DFT results

- freestanding Hf$_{0.5}$Zr$_{0.5}$O$_{2}$ membrane with (101) faces and 8 cation layers, derived from the polar oIII polymorph (Pca2_1), polar axis: c, cation order: alternating Hf/Zr planes, biaxial strain: -3%, adsorbates: none: r2SCAN+rVV10 (remark: this method missed its lab check; it may have no barrier to the lower form; only metastable) bulk-referenced out-of-plane strain between cation planes 7 and 8 (labeled from the face with positive bound polarization charge) -7.6 %